Computed values

Formula & System & Method & Remark & Result \\
\hline
bare, distorted (100) surface of cubic TaN & C atom (bonded to 3 H and Al) of intact adsorbed AlMe3, coverage 0.65 per nm² & RPBE ΔSCF on r2SCAN+rVV10 geometries & not checked against measurements; the thin slab distorts; the surface is metastable, as it has a lower form; the slab is probably too thin, so it may be 0.4 eV off & ΔBE(C 1s) vs. C bonded to 3 H and Al in AlMe3(g) (adsorbate-free surface work function added) -1.99 eV \\
clean Mo(110) & C atom (in C2H5N; bonded to 2 H and N, and to 3 Mo of the surface) of the adsorbed product of the step NMe2* → MeN=CH2* + H* (earlier: NMe2 is adsorbed alone), coverage 0.89 per nm² & RPBE ΔSCF on r2SCAN+rVV10 geometries & not checked against measurements; the product may have lower forms & core-level C 1s binding-energy shift (relative to C bonded to 3 H and N in gaseous HNMe2, after adding the adsorbate-free surface's work function) -1.96 eV \\
hydroxylated monoclinic HfO2(-111), with 2.3 terminal OH and 2.3 bridging OH per nm² & C atom (bonded to 2 H, C and Zn, and to Hf of the surface) of intact adsorbed ZnEt2, coverage 0.76 per nm² & HSE06 ΔSCF on r2SCAN+rVV10 geometries & not checked against measurements & core-level C 1s binding-energy shift (relative to C bonded to 2 H, C and Zn in gaseous ZnEt2) -0.74 eV \\
β-Si$_3$N$_4$(0001) surface with 6.0 NH$_2$ and 6.0 NH groups per nm² & C atom (in C4H12NSi; bonded to 3 H and N; one of 2 alike) of the adsorbed product of the step N-H* + SiMe2(NMe2)2 → N-SiMe2(NMe2)* + HNMe2, coverage 0.67 per nm² & HSE06 ΔSCF on r2SCAN+rVV10 geometries & not checked against measurements; the product may have lower forms & carbon 1s core-level shift (CLS) vs. the C atom with 3 H and one N as nearest neighbours in the free SiMe2(NMe2)2 molecule -1.00 eV \\
Si(100)-2×1 surface saturated with H–Si–Si–OH dimers, all oriented the same way within a row & C atom (bonded to H, 2 C and Mg; one of 10 alike) of intact adsorbed MgCp2, coverage 0.85 per nm² & PBEsol ΔSCF on r2SCAN+rVV10 geometries & not checked against measurements & C 1s core-level shift with respect to C bound to H, 2 C and Mg in gas-phase magnesocene -1.76 eV \\
O-precovered Ru(0001) (0.25 ML, hcp sites, 2×2) & C atom (bonded to H, 2 C and Hf; one of 5 alike) of intact adsorbed HfCp(NMe2)3, coverage 0.99 per nm² & r2SCAN ΔSCF on r2SCAN+rVV10 geometries & not checked against measurements & core-level C 1s binding-energy shift (relative to C bonded to H, 2 C and Hf in gaseous HfCp(NMe2)3, after adding the adsorbate-free surface's work function) -0.16 eV; initial-state part of the C 1s shift (relative to C bonded to H, 2 C and Hf in gaseous HfCp(NMe2)3, after adding the adsorbate-free surface's work function) 1.51 eV; final-state (screening) part of the C 1s shift (relative to C bonded to H, 2 C and Hf in gaseous HfCp(NMe2)3, after adding the adsorbate-free surface's work function) -1.67 eV \\
clean Al(111) & C atom (bonded to 3 H and C) of intact adsorbed EtSH, coverage 0.91 per nm² & PBEsol ΔSCF on r2SCAN+rVV10 geometries & not checked against measurements; the hole is probably overscreened in this small cell & core-level C 1s binding-energy shift (relative to C bonded to 3 H and C in gaseous EtSH, after adding the adsorbate-free surface's work function) -1.15 eV \\
bare Rh(111) & C atom (in C2H6NSi; bonded to 3 H and N; one of 2 alike) of reacted SiH3(NMe2) (split into C2H6NSi (on Rh) and 3 × H (on Rh)), coverage 1.01 per nm² & r2SCAN ΔSCF on r2SCAN+rVV10 geometries & not checked against measurements; other products may be lower; the hole is probably overscreened in this small cell; a charge-transfer final state, so the main line may lie higher & core-level C 1s binding-energy shift (relative to C bonded to 3 H and N in gaseous SiH3(NMe2), after adding the adsorbate-free surface's work function) -0.60 eV; final-state (screening) part of the C 1s shift (relative to C bonded to 3 H and N in gaseous SiH3(NMe2), after adding the adsorbate-free surface's work function) -1.66 eV \\
pristine NiSi(010) in the Pnma setting with b as the smallest lattice parameter & C atom (in CH3; bonded to 3 H, and to Si of the surface; one of 2 alike) of reacted InMe3 (split into CH3In (on Ni and Si) and 2 × CH3 (on Si)), coverage 0.89 per nm² & r2SCAN ΔSCF on r2SCAN+rVV10 geometries & not checked against measurements; the thin slab distorts; the surface is metastable, as it has a lower form; other products may be lower & C 1s core-level shift (CLS) referenced to C with 3 H and one In as bonded neighbors in the free TMIn molecule, corrected by adding the work function of the adsorbate-free surface -1.04 eV; initial-state part of the C 1s shift (relative to C bonded to 3 H and In in gaseous InMe3, after adding the adsorbate-free surface's work function) 0.97 eV; final-state (screening) part of the C 1s shift (relative to C bonded to 3 H and In in gaseous InMe3, after adding the adsorbate-free surface's work function) -2.01 eV \\
α-cristobalite SiO$_2$ (101) with silanol number α$_{OH}$ = 4.9 nm⁻² (single silanols) & C atom (in C3H9Si; bonded to 3 H and Si; one of 3 alike) of the adsorbed product of the step O-H* + SiMe3Cl → O-SiMe3* + HCl, coverage 0.61 per nm² & HSE06 ΔSCF on r2SCAN+rVV10 geometries & not checked against measurements; the product may have lower forms & C 1s core-electron binding energy shift (ΔCEBE) from the C site with 3 H and one Si as bonded neighbours in an isolated SiMe3Cl molecule -0.55 eV \\
Si$_{0.5}$Ge$_{0.5}$(100)-2×1 with 1 ML of H (one on every dimer atom) & C atom (in C5H9O2; bonded to 2 C and O) of reacted acetylacetone (enol) (turned into C5H9O2 (with H from the slab, on Si)), coverage 0.82 per nm² & HSE06 ΔSCF on r2SCAN+rVV10 geometries & not checked against measurements; one random arrangement of the alloy; other products may be lower & C 1s BE relative to C coordinated to O and 2 C in acetylacetone vapor (1.25, 1.43 and 1.50 Å from the adjacent heavy atoms) -2.36 eV \\
nitrided SiO$_2$ film on the polar 4H-SiC surfaces & C atom (bonded to 1 C at 1.67 Å and 4 Si at 1.78 to 1.89 Å; 1.7 Å from the defect's centre; 1.7 Å into the 4H-SiC from the interface at the Si face (0001) of 4H-SiC) at a C dangling bond (backed by three Si, a C adatom over a second-layer C) (charge +1; at the interface at the Si face (0001) of 4H-SiC) in a stack & HSE06 ΔSCF & atoms' shifts narrowly missed their lab check; one small model of the interface & C 1s core-level shift relative to the mean binding energy inside defect-free 4H-SiC 0.91 eV \\